Simulation summary

1. Fe₃Rh in P4/mmm, tetragonal, (211)-oriented surface: DFT (r2SCAN) workfunction 4.15 eV
2. MnNiAl2 in P4/mmm, (101) surface: DFT (r2SCAN) workfunction 4.28 eV